When TiSiN2O (Cc) (+1.2% biaxial strain in the (010) plane) is calculated with DFT (r2SCAN), the a-axis lattice constant is 9.660 Å, the cell length b is 5.725 Å, the unit-cell parameter c is 5.145 Å, the crystal density is 2.800 g/cm³, the mean nearest-neighbour (NN) spacing is 1.712 Å and the min. Ti–1NN distance is 1.828 Å.
When CuSbPCl (P3m1) (-0.75% biaxial strain in the (0001) plane) is calculated with PBE+D3(BJ), the a-axis lattice constant is 3.694 Å, the unit-cell parameter c is 6.839 Å, the crystal density is 5.172 g/cm³, the mean nearest-neighbour (NN) spacing is 2.536 Å, the min. Sb–1NN distance is 2.630 Å and the maximum first-shell bond length around antimony is 2.845 Å.